MnAl [Pm-3m], +1.5% uniaxial strain along [111], other dimensions held | r2SCAN | D(E) averaged from about 0.2 eV below to about 0.2 eV above E_F 0.507 states/eV per atom | average electron speed at the Fermi level 5.671 10⁵ m/s | degree of spin polarisation around E_F -37.35 % | largest single-site spin moment (m_max) 3.212 μB; vs experiment: unstrained MnAl (τ, P4/mmm): ordered moment = 1.94 μB (for Mn)
NbSeTa [P4mm] | vdW-DF3-opt1 | atomic volume 19 Å3/atom
AlCo₃RuTi₃ [C222₁] | EV93 | D(E) averaged from about 0.4 eV below to about 0.4 eV above E_F 0.570 states/eV per atom | degree of spin polarisation around E_F 56.02 % | largest single-site spin moment (m_max) 0.982 μB
Ge₆SSe₄Te [P3m1] | HSE06 | calculated E_gap 0.5 eV